Simulation summary

r²SCAN+D3(BJ) gives trigonal S7Se3Sn3Ti2 in P3m1 a lowest optical-branch frequency at the BZ center (negative for an imaginary mode) of 14.99 1/cm.
r2SCAN gives monoclinic Al6Sr2Zn in C2/m (on the lattice of Ca2ZnAl6) a room-temperature resistivity of 17.3 μΩ·cm.
PBEsol predicts that tetragonal AsBr2Ca3I in P4/mmm has a bulk modulus K of 36 GPa.
r2SCAN predicts that monoclinic Cs2SnTe4Zn2 in C2/m has a harmonic mean of the directional hole effective masses of 0.778 m₀.
CHGNet 0.3.0 (machine-learned potential) gives monoclinic Ga3P2Sb in Cm a lowest optical-branch frequency at the BZ center (negative for an imaginary mode) of 44.83 1/cm.
MS-PBEl gives Mg3Pt2ZnSi2 in P3m1 a near-Fermi-level density of states (DOS, window half-width ≈ 0.2 eV) of 0.273 states/eV per atom.
LDA predicts that SnSi5N8 in Pm (remark: doubtful: it includes the strain energy of another functional's geometry) has an energy relative to the composition-weighted average of Si3N4 and Sn3N4 in their P63/m forms of 89.68 meV/atom.
HSE12s predicts that Ca2PtPd in P4/mmm has a lowest optical-branch frequency at the BZ center (negative for an imaginary mode) of 66.68 1/cm.